When the Mg_Si–As_Si center in α-quartz silica in P3_221, trigonal (charge 0, spin 1/2, about C1 symmetry, nucleus: Si with 4 O at 1.61 to 1.63 Å, 3.77 Å from the atom with the most spin) is calculated with HSE06 hybrid DFT (remark: HSE06, which gave the structure, may spread the hole too far; the isotropic part lacks core polarization), the Si-29 contact hyperfine constant is 15.1 MHz and the axial spin-dipolar term b of the ²⁹Si A-tensor (A∥ = a_iso + 2b) is -1.30 MHz.
When an O atom (bonded to 1 In, 2 Ga and 1 Zn at 1.84 to 2.22 Å) in amorphous InGaZnO4 cooled from the melt at 3 K/ps (non-defective cell, melt-quench realization 4) is calculated with r2SCAN with semicore states (remark: such values missed their lab check; a learned potential made the glass), the NQCC C_Q for ¹⁷O is 1.93 MHz.